Calculated properties

We ran rev-vdW-DF2 on monoclinic HfPtS₂Te₂ (Pm, #6) (+2% (001) biaxial strain, out-of-plane dimension fixed) and found that its mean nearest-neighbour distance is 2.561 angstrom, its shortest center-to-vertex distance in the S coordination polyhedron is 2.496 angstrom and its maximum first-shell S–neighbour separation r_max is 2.628 angstrom.

We ran PBEsol on orthorhombic CoPtSi₂ (Pmc2₁, #26) ([100], [010] shear strain component = +3.38%) and found that its mean nearest-neighbour distance is 2.286 angstrom, its shortest center-to-vertex distance in the Co coordination polyhedron is 2.249 angstrom and its maximum first-shell Co–neighbour separation r_max is 2.887 angstrom.

When tetragonal CuGaF₂Cl₂ (P4mm, #99) (with the lattice vectors of CuAlF₂Cl₂) is calculated with PBE+D3(BJ) (remark: doubtful), the mean nearest-neighbour distance is 2.003 angstrom and the mean bond length between the Ga site and its 4 nearest neighbours is 1.867 angstrom.

When MoWN2 (P-6) (on the lattice of ZrWN2) is calculated with r2SCAN, the mean nearest-neighbour distance is 2.069 angstrom and the mean distance between the Mo site and its first-shell neighbors is 2.193 angstrom.

We ran r2SCAN on rhombohedral LiMoN₂ (R-3m, #166) (with the lattice vectors of LiMoO₂) and found that its mean nearest-neighbour distance is 2.063 angstrom and its mean bond length between the N site and its 6 nearest neighbours is 2.088 angstrom.

When tetragonal Li₂AlPTe (P4/mmm, #123) (with the lattice vectors of Li₂GaPTe) is calculated with PBEsol, the mean nearest-neighbour distance is 2.553 angstrom and the mean bond length between the Al site and its 4 nearest neighbours is 2.523 angstrom.

We ran PBE on tetragonal Sr₂TiRuO₆ (I4/m, #87) (+1% (001) biaxial strain, out-of-plane dimension fixed) and found that its mean nearest-neighbour distance is 2.126 angstrom, its shortest center-to-vertex distance in the O coordination polyhedron is 1.967 angstrom and its maximum first-shell O–neighbour separation r_max is 2.004 angstrom.

We ran PBE on tetragonal CeLaTa₂Se₂ (P4mm, #99) (with the lattice vectors of CeLaTa₂Te₂) and found that its mean nearest-neighbour distance is 2.968 angstrom and its mean distance between the Se site and its first-shell neighbors is 3.027 angstrom.

When a nanosheet of Mg₃CuCl₈ (strained -0.8% along both in-plane axes) is calculated with PBE, the mean nearest-neighbour distance is 2.456 angstrom, the z_max − z_min of the atomic positions is 2.814 angstrom, the shortest center-to-vertex distance in the Mg coordination polyhedron is 2.480 angstrom and the maximum first-shell Mg–neighbour separation r_max is 2.535 angstrom.

We ran LDA on Sc2CdS4 (Fd-3m) (on the lattice of Lu2CdS4) and found that its mean nearest-neighbour distance is 2.572 angstrom and its mean bond length between the Sc site and its 6 nearest neighbours is 2.602 angstrom.

When orthorhombic YSc₆AlN₈ (Pmm2, #25) ([001], [100] shear strain component = +3%) is calculated with PBE, the mean nearest-neighbour distance is 2.191 angstrom, the shortest center-to-vertex distance in the Y coordination polyhedron is 2.281 angstrom and the maximum first-shell Y–neighbour separation r_max is 2.389 angstrom.

We ran PBE on a nanosheet of Bi₂Sb₄Se₆Te₃ (strained -1.2% along both in-plane axes) and found that its mean nearest-neighbour distance is 2.882 angstrom, its z_max − z_min of the atomic positions is 7.361 angstrom, its shortest center-to-vertex distance in the Te coordination polyhedron is 3.175 angstrom and its maximum first-shell Te–neighbour separation r_max is 3.237 angstrom.